Q: What does r²SCAN give for CaYAg4 (space group Cmmm, orthorhombic)?
A: The permittivity at 633 nm (ε1) is 0.29 and the permittivity at 633 nm (ε2) is 12.

Task: estimate the r²SCAN result for NiCu3 (space group Pmmm).
Answer: permittivity at 633 nm (ε1) -10 and permittivity at 633 nm (ε2) 19

Q: What does r²SCAN give for MgCo2Al9 (space group P6/mmm, hexagonal)?
A: The permittivity at 633 nm (ε1) is 12 and the permittivity at 633 nm (ε2) is 25.

Q: What does r²SCAN give for YCu11Al (space group C2/m, monoclinic)?
A: The permittivity at 633 nm (ε1) is -13 and the permittivity at 633 nm (ε2) is 12.

Q: What does r²SCAN give for Mn5Si3-type Zr5Si3 (space group P63/mcm)?
A: The permittivity at 633 nm (ε1) is 2.7 and the permittivity at 633 nm (ε2) is 22.

Task: estimate the r²SCAN result for La2Ta3Si4 (space group P21/c).
Answer: permittivity at 633 nm (ε1) 4.5 and permittivity at 633 nm (ε2) 19

Task: estimate the r²SCAN result for GaAl2Ge (space group R3m, rhombohedral).
Answer: permittivity at 633 nm (ε1) -20 and permittivity at 633 nm (ε2) 49

Q: What does r²SCAN give for Pd2Pt5Al (space group I4/mmm, tetragonal)?
A: The permittivity at 633 nm (ε1) is -19 and the permittivity at 633 nm (ε2) is 30.

Q: What does r²SCAN give for NbW4Mo3 (space group Pmmm, orthorhombic)?
A: The permittivity at 633 nm (ε1) is -1.2 and the permittivity at 633 nm (ε2) is 27.

Q: What does r²SCAN give for Na4Zn2GeSi (space group Amm2, orthorhombic)?
A: The permittivity at 633 nm (ε1) is 20 and the permittivity at 633 nm (ε2) is 14.

Task: estimate the r²SCAN result for Y5CuS4 (space group C2/m, monoclinic).
Answer: permittivity at 633 nm (ε1) -4.9 and permittivity at 633 nm (ε2) 8.7

Q: What does r²SCAN give for Ga4Al5 (space group Cmmm, orthorhombic)?
A: The permittivity at 633 nm (ε1) is -53 and the permittivity at 633 nm (ε2) is 29.

Task: estimate the r²SCAN result for Fe15Si (space group Pm-3m).
Answer: permittivity at 633 nm (ε1) -2.1 and permittivity at 633 nm (ε2) 19

Q: What does r²SCAN give for LuRh (space group Pm-3m)?
A: The permittivity at 633 nm (ε1) is -6.1 and the permittivity at 633 nm (ε2) is 10.

Q: What does r²SCAN give for SrAgAu10 (space group Pmmm, orthorhombic)?
A: The permittivity at 633 nm (ε1) is -3.6 and the permittivity at 633 nm (ε2) is 13.

Q: What does r²SCAN give for Ca2InGa (space group P4/mmm, tetragonal)?
A: The permittivity at 633 nm (ε1) is -13 and the permittivity at 633 nm (ε2) is 11.